Calculated properties

r²SCAN ΔSCF on r²SCAN+rVV10 geometries predicts that a surface Ga atom (bonded to H and 3 O; 0.9 Å below the adsorbate-free surface's top heavy atom) beside reacted trisilylamine (split into H8NSi3 (on O) and H (on Ga)) on amorphous InGaZnO4 with 6.9 OH groups/nm² (coverage 0.86 × 10¹⁴ cm⁻²) (remark: its lab check passed, but had no case like this; one small patch, and a learned potential made the glass; the surface is metastable, as it has a lower form; its calibration, in a metal, may not carry over; other products may be lower) has a Ga 2p3/2 core-level binding energy (CLBE, from the surface's pre-adsorption vacuum level, aligned to one measured peak) of 1121.96 eV.